Calculated properties

- bare Ru(0001), C atom (bonded to 3 H and C; one of 4 alike) of intact adsorbed Zr(NEtMe)4, coverage 0.63 per nm²: RPBE ΔSCF on r²SCAN+rVV10 geometries (remark: not checked against measurements) core-level C 1s binding-energy shift (relative to C bonded to 3 H and C in gaseous Zr(NEtMe)4, after adding the adsorbate-free surface's work function) -0.49 eV
- am-InGaZnO4 with a surface OH concentration of 6.9 per nm², C atom (bonded to 3 H and N; C-N 1.48 Å; one of 2 alike) of intact adsorbed Hf(NEtMe)4, areal coverage of 0.43 per square nanometer: r²SCAN ΔSCF on r²SCAN+rVV10 geometries (remark: not checked against measurements; one small patch, and a learned potential made the glass; the surface is metastable, as it has a lower form; at best metastable, as a reacted form is lower) C 1s core-level shift (CLS) vs. C bonded to 3 H and N in gas-phase TEMAH, averaged over 4 such atoms -0.31 eV, initial state contribution to the C 1s XPS shift relative to C bonded to 3 H and N in Hf(NEtMe)4 vapour, mean of 4 such atoms 0.61 eV, ΔEFS for C 1s relative to C bonded to 3 H and N in gaseous Hf(NEtMe)4, mean of 4 such atoms -0.92 eV
- TaN(100) (cubic, clean, distorted), C atom (bonded to N and 5 Ta of the surface) of reacted CF2 (split into C (on N and Ta) and 2 × F (on Ta)), areal coverage of 0.65 per square nanometer: PBEsol ΔSCF on r²SCAN+rVV10 geometries (remark: not checked against measurements; the thin slab distorts; the surface is metastable, as it has a lower form; the slab is probably too thin, so it may be 0.4 eV off; other products may be lower) EB(C 1s) + Φ(adsorbate-free surface) − EB(C 1s of C bonded to 2 F in gas-phase CF2) -10.27 eV
- am-Al2O3 with a surface OH concentration of 7.2 per nm², C atom (in a molecule with no bond to the surface; bonded to O and Ru; one of 3 alike) of intact adsorbed tricarbonyl(2,3-dimethylbutadiene)ruthenium, areal coverage of 0.90 per square nanometer: PBEsol ΔSCF on r²SCAN+rVV10 geometries (remark: not checked against measurements; one small patch, and a learned potential made the glass; the surface is metastable, as it has a lower form) core-level C 1s binding-energy shift (relative to C bonded to O and Ru in gaseous Ru(dmbd)(CO)3) -0.24 eV
- clean (0001) surface of β-Si3N4, C atom (bonded to 3 H and C; one of 2 alike) of intact adsorbed AlMe2(OiPr), areal coverage of 0.67 per square nanometer: PBEsol ΔSCF on r²SCAN+rVV10 geometries (remark: not checked against measurements; the surface is metastable, as it has a lower form; at best metastable, as a reacted form is lower) C 1s BE shift from gas-phase Al(CH3)2(OiPr) (reference atom: C bonded to 3 H and C) 0.72 eV
- Ge(111), with one H on each top Ge atom, C atom (in C3H9Si; bonded to 3 H and Si; one of 3 alike) of the adsorbed product of the step Ge-H* + SiMe3(NMe2) → Ge-SiMe3* + HNMe2, coverage 0.80 per nm²: PBEsol ΔSCF on r²SCAN+rVV10 geometries (remark: not checked against measurements; the product may have lower forms) XPS chemical shift of C 1s with respect to C bonded to 3 H and one Si in gaseous (dimethylamino)trimethylsilane -0.98 eV
- clean (110) surface of RuAl, C atom (bonded to 3 H and N; one of 6 alike) of intact adsorbed SiH(NMe2)3, areal coverage of 1.00 per square nanometer: RPBE ΔSCF on r²SCAN+rVV10 geometries (remark: not checked against measurements; at best metastable, as a reacted form is lower; the hole is probably overscreened in this small cell) EB(C 1s) + Φ(adsorbate-free surface) − EB(C 1s, C bonded to 3 H and N in gas-phase SiH(NMe2)3) -0.48 eV
- Pt(111), with a quarter layer of O in fcc hollows (2×2), C atom (in C5H4N; bonded to N and C, and to O of the surface) of reacted pyridine (split into C5H4N (on O and Pt) and H (on Pt)), coverage 0.94 per nm²: PBEsol ΔSCF on r²SCAN+rVV10 geometries (remark: not checked against measurements; other products may be lower) core-level C 1s binding-energy shift (relative to C bonded to H, N and C in gaseous pyridine, after adding the adsorbate-free surface's work function) 0.77 eV
- bare Mo(110), C atom (bonded to H, 2 C and Zr; one of 5 alike) of intact adsorbed ZrCp(NMe2)3, coverage 0.89 per nm²: r²SCAN ΔSCF on r²SCAN+rVV10 geometries (remark: not checked against measurements; the hole is probably overscreened in this small cell; a charge-transfer final state, so the main line may lie higher) core-level C 1s binding-energy shift (relative to C bonded to H, 2 C and Zr in gaseous ZrCp(NMe2)3, after adding the adsorbate-free surface's work function) 0.01 eV
- hydroxylated α-cristobalite SiO2(101) (single silanols, 4.9 OH/nm²), C atom (in C4H12NO3Si; bonded to N and 3 C) of the adsorbed product of the step O-SiH2(NHtBu)* + O3 → O-SiH(NHtBu)(OOOH)* (earlier: SiH2(NHtBu)2 binds at O-H and loses NHtBu as tBuNH2), areal coverage of 0.61 per square nanometer: HSE06 ΔSCF on r²SCAN+rVV10 geometries (remark: not checked against measurements; the product may have lower forms) core-level C 1s binding-energy shift (relative to C bonded to N and 3 C in gaseous SiH2(NHtBu)2) 0.24 eV
- bare CoSi2(111), ending in a Si-Co-Si trilayer, C atom (bonded to 3 H and N; C-N 1.49 Å; one of 8 alike) of intact adsorbed Ta(NMe2)5, coverage 0.91 per nm²: PBEsol ΔSCF on r²SCAN+rVV10 geometries (remark: not checked against measurements; at best metastable, as a reacted form is lower) C 1s binding energy plus the adsorbate-free surface's work function, minus the 1s binding energy of C bonded to 3 H and N in gas-phase Ta(NMe2)5 -0.23 eV
- (2×2)-O_fcc/Ir(111) at θ_O = 0.25, C atom (in C7H9; bonded to H and 2 C; C-C 1.39 to 1.44 Å) of the adsorbed product of the step Ru(EtCp)2 → Ru(EtCp)* + EtCp*, areal coverage of 0.98 per square nanometer: r²SCAN ΔSCF on r²SCAN+rVV10 geometries (remark: not checked against measurements; the product may have lower forms) core-level C 1s binding-energy shift (relative to C bonded to H, 2 C and Ru in gaseous Ru(EtCp)2, the lower in binding energy of 2 such, after adding the adsorbate-free surface's work function) -0.66 eV, initial-state part of the C 1s shift (relative to C bonded to H, 2 C and Ru in gaseous Ru(EtCp)2, the lower in binding energy of 2 such, after adding the adsorbate-free surface's work function) 2.31 eV, final-state (screening) part of the C 1s shift (relative to C bonded to H, 2 C and Ru in gaseous Ru(EtCp)2, the lower in binding energy of 2 such, after adding the adsorbate-free surface's work function) -2.97 eV